Calculated properties

Task: estimate the r2SCAN result for the Sn–vacancy complex (Sn(Hf)–V(Hf)) in baddeleyite-type hafnium(IV) oxide (in the lowest form on its migration path) (remark: a rival form or path lies close; an unsure charge correction; not checked against measurements).
Answer: relaxation volume of the defect with charge -4, electron chemical potential at the VBM 11.7 Å^3 and relaxation volume in charge state -4 with the Fermi level at the conduction band minimum 8.2 Å^3